{"compound": "InOSeY", "space_group": "Pmm2", "method": "PBE0@PBE", "theoretical band gap [eV]": 1.31}
{"compound": "O₃PV", "system": "2D form, bilayer, one layer rotated by 180°, O directly above O", "method": "PBE+D3(BJ)", "remark": "doubtful: the cells may be in different spin or electronic states, so their differences needn't come from the stated change", "theoretical band gap [eV]": 0.19}
{"compound": "Ni₂PtRuSi₄", "space_group": "Pm", "system": "1/1 superlattice", "method": "PBE", "theoretical band gap [eV]": 0.00}
{"compound": "ordered In₀.₅Al₀.₅Sb₀.₅As₀.₅", "space_group": "Pmm2", "method": "PBE", "remark": "doubtful: the gap is so narrow that the bands may be crossed or inverted", "theoretical band gap [eV]": 0.04}